Calculated properties

At the PET-OMat-S (machine-learned potential) level, Lu2FeNi3B4C2 (C222) shows a polycrystalline transverse sound velocity of 2.727 km/s and a Debye temperature from elastic constants of 416.1 K.

At the WC level, the (001) surface of NaH (Fm-3m) (16.8 Å film) shows an electron affinity of 0.87 eV.